Computed values

compound & case & method & remark & transition level above valence band of In0.5Ga0.5As (-1/-3) [eV] \\
\hline
missing As atom near the interface of Al2O3 on In0.5Ga0.5As(001) terminated by cations & 4.8 Å into the In0.5Ga0.5As from interface 2, the lower cation-terminated (001) face of In0.5Ga0.5As against Al2O3, at a site bonded to 2 Ga + 2 In & HISS & one site in one model; one charge is only metastable; the defect moves or rebonds away from this site; not converged with the cell's size; the same calculation in HSE06 missed its lab check & 1.26 \\